Compound & Space group & Method & Elastic constant C44 [GPa] & ν (Hill average) & Aggregate compressional wave velocity V_P [km s⁻¹] & Polycrystalline transverse sound velocity [km s⁻¹] & Elastic-constant Debye temperature T_D [K] \\
\hline
rhombohedral SnBaNa₂Cl₆ & R3, rhombohedral & PET-OMAD-S (machine-learned potential) & 9.11 & 0.348 & 3.160 & 1.526 & 167.0 \\